formula, case, theory, remark, result
pristine amorphous HfO2, "reaction Hf(OtBu)4 → Hf(OtBu)3* + OtBu* (Hf(OtBu)4 = tetrakis(tert-butoxo)hafnium), A = 1.19 nm² per cell", rev-vdW-DF2//r2SCAN+rVV10, r2SCAN+rVV10 missed its lab check on barriers; crowded by its periodic images; one patch of a glass that a learned potential made, ΔE‡ (from the adsorbed state) 0.44 eV; saddle-point energy relative to the isolated reactants -2.54 eV
clean TiN(100), "reaction [C4H9S]* + Mo(MeCp)(CO)2(NO) → [C4H9S]Mo(MeCp)(CO)(NO)* + CO (Mo(MeCp)(CO)2(NO) = dicarbonyl(methylcyclopentadienyl)(nitrosyl)molybdenum) at a full inhibitor layer of butanethiol (bound by BuSH → C4H9S* + ½ H2; 5.6 per nm²), A = 1.78 nm² per cell", rev-vdW-DF2//r2SCAN+rVV10, "not checked against measurements; from a constrained structure, not a true saddle; the reference layer relaxed to a lower form", ΔE‡ (from the adsorbed state) 4.68 eV
α-cristobalite SiO2(101) with 4.9 Si-H per nm², "reaction Si-H* + Ru(PhEt)(Et-chd) → Si-Ru(PhEt)(Et-chd·H)* (Ru(PhEt)(Et-chd) = (1-ethyl-1,4-cyclohexadiene)(ethylbenzene)ruthenium), 1.63 nm² cell", r2SCAN+rVV10, this method missed its lab check on barriers; a lower path may exist, ΔE‡ (from the adsorbed state) 1.58 eV; saddle-point energy relative to the isolated reactants 0.95 eV
"Si(100)-(2×1), with one H on each dimer atom, carrying the product of Si-H* + Mo(NMe2)4 → Si-Mo(NMe2)3* + HNMe2", "reaction Mo(NMe2)3* + H2 → MoH(NMe2)2* + HNMe2, A = 1.18 nm² per cell", r2SCAN+rVV10, not checked against measurements; a lower path may exist; the precursor's own reaction is doubtful, ΔE‡ (from the adsorbed state) 1.13 eV; saddle-point energy relative to the isolated reactants 0.84 eV
"model Ru native oxide: disordered RuO2 overlayer on Ru(0001), 3.8 OH per nm²", "reaction C3H9Si* + H2O → C3H10OSi + H* at a full inhibitor layer of (dimethylamino)trimethylsilane (bound by SiMe3(NMe2) + H* → SiC3H9* + C2H7N; 2.5 per nm²), A = 1.57 nm² per cell", rev-vdW-DF2//r2SCAN+rVV10, r2SCAN+rVV10 missed its lab check on layers' densities and losses; a higher saddle may lie on the way; a lower path may exist; its electronic state is in doubt; one patch of a glass that a learned potential made, ΔE‡ (from the adsorbed state) 1.91 eV; saddle-point energy relative to the isolated reactants 1.16 eV
clean Cu(111), "reaction Mn(EtCp)2 → Mn(EtCp)* + EtCp* (Mn(EtCp)2 = bis(ethylcyclopentadienyl)manganese), A = 0.88 nm² per cell", RPBE//r2SCAN+rVV10, "r2SCAN+rVV10 missed its lab check on barriers; crowded by its periodic images; includes a change of spin, on which the methods differ by about 1 eV", ΔE‡ (from the adsorbed state) 1.78 eV
clean C54-TiSi2(001) surface, "reaction C6H6N* + H2 → aniline + H* at a full inhibitor layer of aniline (bound by aniline → C6H6N* + H*; 4.5 per nm²), A = 1.57 nm² per cell", RPBE//r2SCAN+rVV10, r2SCAN+rVV10 missed its lab check on layers' densities and losses; the slab has a lower form, ΔE‡ (from the adsorbed state) 0.97 eV; saddle-point energy relative to the isolated reactants 1.15 eV
"dimerized (100) face of Si0.5Ge0.5 (2×1 reconstruction, every dimer atom singly H-terminated)", "reaction Si-H* + GeCl4 → Si-Cl* + GeHCl3, A = 1.22 nm² per cell", optB88-vdW//r2SCAN+rVV10, r2SCAN+rVV10 missed its lab check on barriers; one random arrangement of the alloy, ΔE‡ (from the adsorbed state) 1.16 eV; saddle-point energy relative to the isolated reactants 0.69 eV
bare NiAl(110), "reaction Ru(dmbd)(CO)3 → Ru(dmbd)(CO)2* + CO* (Ru(dmbd)(CO)3 = tricarbonyl(2,3-dimethylbutadiene)ruthenium), 0.92 nm² cell", RPBE//r2SCAN+rVV10, r2SCAN+rVV10 missed its lab check on barriers; a higher saddle may lie on the way; the adsorbed molecule has a nearly broken bond, ΔE‡ (from the adsorbed state) 0.01 eV
clean W(110), "reaction C9H13O3Si* + H2 → SiPh(OMe)3 + H* at a full inhibitor layer of trimethoxy(phenyl)silane (bound by SiPh(OMe)3 → SiC9H13O3* + ½ H2; 1.3 per nm²), A = 1.48 nm² per cell", r2SCAN+rVV10, this method missed its lab check on layers' densities and losses; some of the layer's molecules broke further as it was packed, ΔE‡ (from the adsorbed state) 0.48 eV; saddle-point energy relative to the isolated reactants 0.38 eV; reaction energy from the separated reactants to the adsorbed products -1.48 eV; overall energy change of reaction from isolated reactants to isolated products 2.61 eV; reaction energy for desorption of the gaseous product 4.09 eV
"amorphous Si2N2O with 1.7 NH2, 3.4 OH and 3.4 NH per nm²", "reaction Ru(PhEt)(Et-chd) → Ru(PhEt)* + Et-chd (Ru(PhEt)(Et-chd) = (1-ethyl-1,4-cyclohexadiene)(ethylbenzene)ruthenium), 1.18 nm² cell", rev-vdW-DF2//r2SCAN+rVV10, "r2SCAN+rVV10 missed its lab check on barriers; a lower path may exist; from a constrained structure, not a true saddle; its edge-sharing tetrahedra may be unusually reactive; one patch of a glass that a learned potential made; the slab has a lower form", ΔE‡ (from the adsorbed state) 2.66 eV; saddle-point energy relative to the isolated reactants 1.82 eV
"Cu2O(100) with 5.6 bridging OH per nm² (a model of copper's native oxide), carrying the product of Mo(cht)(CO)3 → Mo(cht)(CO)2* + CO", "reaction Mo(cht)(CO)2* + H2 → Mo(cht)(CO)(H2)* + CO, A = 1.43 nm² per cell", optB88-vdW//r2SCAN+rVV10, not checked against measurements; an unconfirmed saddle; the adsorbed and transition states count from slightly different forms of the surface, ΔE‡ (from the adsorbed state) 1.29 eV